elementary step cyclo[CH(SiH3)CHCHCHCH]* → cyclo[CH(SiH2)CHCHCHCH]* + H* over Si-terminated RhSi(011) (MnP structure, lattice parameters b < a < c) by RPBE//rev-vdW-DF2 (remark: a pose with a barely broken bond is lower; the barrier may be too low, as DFT didn't follow the whole path; it probably has a faster way to split) => activation barrier from the adsorbed reactant 0.14 eV
gas-phase dissociative electron attachment e⁻ + i-C3F7CN → i-C3F7 + CN⁻, parent molecule: heptafluoroisobutyronitrile by r2SCAN-D4//ωB97X-D3(BJ) (remark: not checked against measurements) => thermochemical threshold energy at 0 K 0.67 eV
Ir thermal ALD on the Ir(111) surface with Ir(acac)3 as the precursor and O2 as the co-reactant, doses: 10 Pa for 2 s then 100 Pa for 10 s, with 5 s purges, acac: acetylacetonate by a mean-field microkinetic model on rev-vdW-DF2 (worse than guessing on published processes) (remark: this model missed its lab check; the model has no sink for the precursor's carbon, so any that stays limits growth; no growth of Ir, with solid C favoured; that may be false, as this functional puts deposition too far uphill) => net Ir growth per cycle (100 °C) 0.00 atoms/nm²
zinc-blende GeSi, Bi substitutional on Si, ordered approximant, net defect charge +1 e, 1×10²⁶ defects/m³, e-ph scattering omitted by r2SCAN + T-matrix and Boltzmann transport (remark: this method missed its lab check on dopants that give free carriers; the real, disordered material conducts heat much less well) => mean phonon-defect scattering rate from the mass change alone (0.5 THz) 0.065 ns⁻¹, mean phonon-defect scattering rate from the mass change alone (1 THz) 1.5 ns⁻¹, mean phonon-defect scattering rate from the mass change alone (1.5 THz) 17 ns⁻¹, mean phonon-defect scattering rate from the mass change alone (2 THz) 230 ns⁻¹, mean phonon-defect scattering rate from the mass change alone (3 THz) 55 ns⁻¹, mean phonon-defect scattering rate from the mass change alone (4 THz) 40 ns⁻¹
hydroxylated α-cristobalite SiO2(101) with 4.9 single silanols per nm², reaction O-TaCl4* + AlMe3 → O-TaMeCl3* + AlMe2Cl (ligand swap with a co-reactant; following O-H* + TaCl5 → O-TaCl4* + HCl; the grafted Ta is bonded to one O and one OH of the surface), periodic surface cell, 1.63 nm² by transition-state theory on rev-vdW-DF2//r2SCAN+rVV10 (remark: not checked against measurements; the products lie above the transition state) => log10 of the rate constant of crossing the barrier in s⁻¹ (from the adsorbed state, 100 °C) 7.9, log10 of the rate constant of crossing the barrier in s⁻¹ (from the adsorbed state, 200 °C) 8.8, log10 of the rate constant of crossing the barrier in s⁻¹ (from the adsorbed state, 300 °C) 9.3, log10 of the rate constant of crossing the barrier in s⁻¹ (from the adsorbed state, 400 °C) 9.7
Sn-substituted perovskite SrTiO3 (2 Sn on Ti sites per 8 formula units), one quasi-random cell, stress-free, space group Cmc21, pseudocubic axes a ≤ b ≤ c, single domain at 0 K and fixed strain by r2SCAN+rVV10 with PBEsol's Born charges and ε∞ (remark: this method missed its lab check; a very soft mode makes the permittivity uncertain along one axis; functionals disagree over twofold along one direction; the cell is polar, so this may be a frozen ferroelectric's response; its symmetry isn't settled; omits the quantum motion that keeps real SrTiO3 non-polar) => mean static permittivity 1610, static permittivity along a 65.5, static permittivity along b 2390, static permittivity along c 2390
the gas-phase dissociation TaCl(OMe)⁻ → Ta(OMe) + Cl⁻ by ωB97M-V//ωB97X-D3(BJ) (remark: not checked against measurements; a ground state's spin is unsure) => dissociation energy at 0 K 2.67 eV
Si36O75H6 model of amorphous SiO2 with a 1:6 OH-to-Si ratio, reaction Si-OH + H2 → Si-H + H2O of one molecule with one Si-OH bond, one bond selected for low product energy, r = 1.6 Å, CN(attacked Si) = 4 O, CN(leaving O) = 1 H + 1 Si, angle at the leaving atom 118° by PBE0-D3(BJ) on r2SCAN+rVV10 geometries (remark: the same calculation in r2SCAN+rVV10 missed its lab check on reaction energies; the glass is a bond-switching model) => reaction energy (from the free gas and the empty glass, with the by-product removed to the gas, negative if favourable) 0.84 eV
H interstitial in amorphous In-Ga-O (In:Ga = 2:1), N = 180 atoms, sample 8 by HISS + transition-state theory with r2SCAN prefactors (remark: a learned potential made the glass; the activation energy is too high, to judge by measurements) => log10 of the defect's diffusivity in cm²/s (charge +1, at 100 °C) -20.9, log10 of the defect's diffusivity in cm²/s (charge +1, at 200 °C) -16.6, log10 of the defect's diffusivity in cm²/s (charge +1, at 300 °C) -13.9, log10 of the defect's diffusivity in cm²/s (charge +1, at 400 °C) -11.9
gas-phase reaction BiH2(nPr) → BiH2 + nPr by a collision-limit estimate on PBE0-D3(BJ) (remark: not checked against measurements) => log10 of an upper bound on the high-pressure rate constant in s⁻¹ (200 °C) -1.9, log10 of an upper bound on the high-pressure rate constant in s⁻¹ (300 °C) 1.7, log10 of an upper bound on the high-pressure rate constant in s⁻¹ (400 °C) 4.3
an O vacancy in amorphous Ga-Zn oxide (Ga:Zn = 2:1), Fermi level at the conduction band minimum, against ½O2 by HSE06 (relaxed in HSE06) (remark: a learned potential made the glass; not checked against measurements) => standard deviation over sites of the formation energy (charge +2) 0.70 eV, standard deviation over sites of the formation energy (charge 0) 0.33 eV
gas-phase reaction SiCl3(CH2CH2CH3) + SiH(OSiH3)3 → SiHCl2(CH2CH2CH3) + SiCl(OSiH3)3, second reactant: a molecular model of a hydride; surface modeled: silica by PW6B95-D3(BJ)//ωB97X-D3(BJ) (remark: not checked against measurements) => activation enthalpy at 298 K (from separated reactants, singlet path) 152.7 kJ/mol
Ru(CO)5 adsorbed on Ru/Si-terminated CsCl-type RuSi(110) by detailed balance with unit sticking on optB88-vdW//rev-vdW-DF2 (remark: the same calculation in rev-vdW-DF2 missed its lab check on binding energies) => log10 of the desorption rate constant in s⁻¹ (200 °C) -2.6, log10 of the desorption rate constant in s⁻¹ (300 °C) 0.9, log10 of the desorption rate constant in s⁻¹ (400 °C) 3.4
cobalt metal [P63/mmc], freestanding [10-10]-oriented nanowire, 0.93 nm in diameter,, longitudinal transport at 300 K, 28 atoms per period by RPBE on rescaled PBEsol geometries (remark: not checked against measurements) => ballistic conductance 8.46 G₀, ballistic conductance per cross-sectional area 0.918 ×10¹⁵ S/m², ratio to the bulk's ballistic conductance per area 0.886, ratio to the bulk's conductivity (at the same constant relaxation time) 0.923, share of the ballistic conductance in the majority spin channel 55 %
clean molybdenum (110) surface, reaction Ru(tmm)(CO)3 → C7H5O3Ru* + H* (by C-H scission; Ru(tmm)(CO)3 = tricarbonyl(trimethylenemethane)ruthenium) at a full inhibitor layer of acetic acid (bound by AcOH → C2H3O* + O* + ½ H2; 3.9 per nm²), 10 Pa gas pressure, 1.54 nm² cell by transition-state theory on r2SCAN+rVV10 (remark: not checked against measurements; an unconfirmed saddle; the inhibitors move aside, over an unknown barrier; with estimated vibrations) => Arrhenius activation energy of the reaction from the adsorbed state (250 °C) 0.26 eV, log10 of the prefactor of the reaction from the adsorbed state in s⁻¹ (250 °C) 10.6, log10 of the rate constant of the reaction from the adsorbed state in s⁻¹ (250 °C) 8.1, log10 of the reverse rate constant in s⁻¹ (250 °C) 10.5, log10 of the reaction probability per collision (250 °C) -5.5
germanium [Fd-3m], tensile loading in the [221] direction, uniaxial stress state by r²SCAN => shortest Ge-Ge distance (among the unstrained crystal's neighbours, at the highest stress) 2.47 Å, longest Ge-Ge distance (among the unstrained crystal's neighbours, at the highest stress) 2.80 Å
non-crystalline In–Ga–Zn oxide with [In]:[Ga]:[Zn] = 3:1:1, O atom (bonded to 1 In, 2 Ga and 1 Zn; 3.40 Å from the defect) at an O vacancy holding one H (charge +1; as H on metal; the missing O was bonded to 2 In and 1 Zn; nearest metals In at 1.8 Å, Zn at 1.9 Å, In at 2.1 Å, In at 3.3 Å and Zn at 3.4 Å) by LAK on r2SCAN geometries (remark: such values missed their lab check; a learned potential made the glass; includes a lasting rearrangement of the glass) => quadrupole coupling C_Q of ¹⁷O -2.09 MHz
gas-phase dissociative ionization e⁻ + cyclohexanone → C6H9O⁺ (SMILES O=C1[CH]CCCC1) (rearranged) + H + 2 e⁻ by CCSD(T)//ωB97X-D3(BJ) => thermochemical threshold energy at 0 K 11.42 eV
reaction 2 NiCp2(g) + SiH3N(CH3)2(g) → Ni2Si(s) + 4 CpH(g) + CH3NCH2(g) by r2SCAN+rVV10//rev-vdW-DF2 (remark: this method missed its lab check, putting depositions too far uphill) => electronic reaction energy -1.23 eV, reaction free energy with each gas at 1 bar (200 °C) -2.58 eV, reaction free energy with each gas at 1 bar (300 °C) -2.87 eV, reaction free energy with each gas at 1 bar (400 °C) -3.14 eV
vacancy-compensated Ca-doped ZrO2 in the antipolar Pbca structure, 3.12% Ca on cation sites, 1.56% V_O on O sites, fully relaxed, single Zr31CaO63 SQS by r2SCAN+rVV10 (remark: not checked against measurements) => energy relative to the polar Pca21 phase -11.9 meV per formula unit
single HF molecule on freestanding ML h-BN with one O-substituted nanopore (central N + 3 nearest neighbors removed, 6 edge atoms replaced) by rev-vdW-DF2 on r2SCAN+rVV10 geometries (remark: r2SCAN+rVV10 missed its lab check on the few such cases measured; partly strain, at r2SCAN+rVV10's lattice constant) => energy relative to the free gas (at the transition state for passing through) 0.22 eV, barrier to pass through the sheet from its physisorption well 0.63 eV
near-interfacial V_O defect with one N atom added, a-HfO2 on a-In3GaZn2O8, a-HfO2 side of interface 2, d = 0.0 Å by HSE (remark: one site in one model; not checked against measurements) => binding energy (positive if bound) relative to a free N atom (charge 0 before and after) 3.98 eV
Ce-alloyed anatase TiO2 with 1 Ce on the Ti sublattice per 8 formula units, stress-free, space group Cmm2 by HSE06 on r2SCAN+rVV10 geometries (remark: not checked against measurements; functionals give different space groups) => calculated band gap 3.45 eV
HCl-modified α-Al2O3(0001) (10.2 molecules/nm² adsorbed on the bare surface), 1.37 nm^2 surface supercell by r2SCAN+rVV10 (remark: a rebuilt layer, which a real surface needn't reach) => number of broken back bonds in the cell 10